First-principles data

At the harmonic transition-state theory on optB88-vdW//rev-vdW-DF2 level, the reaction Ru(CH2CHCHCH2)(PhEt)* → Ru(CH2CHCCH2)(PhEt)* + H* on Ru(10-15) precovered with 1.2 PhEt per nm² (1.69 nm² cell, PhEt: ethylbenzene) (remark: the same calculation in rev-vdW-DF2 missed its lab check on clean surfaces' barriers; may be too fast, as any rise to the separated fragments isn't counted) shows a log₁₀ of the reaction probability per gas-surface collision at 300 °C, without blocking by the layer of 0.0.
At the harmonic transition-state theory on RPBE//rev-vdW-DF2 level, the reaction Mo(CH2CHCH2)Cp(CO)2* → MoCp(CO)2* + CH2CHCH2* on Mo(321) precovered with 1.8 (Cp) per nm² (cell cross-section 1.67 nm^2) (remark: the barrier may be far too high, as the path may not begin at the reactant's lowest pose; DFT didn't follow the whole path; may be too fast, as any rise to the separated fragments isn't counted) shows a log₁₀ of the reaction probability per gas-surface collision at 300 °C, without blocking by the layer of -0.2.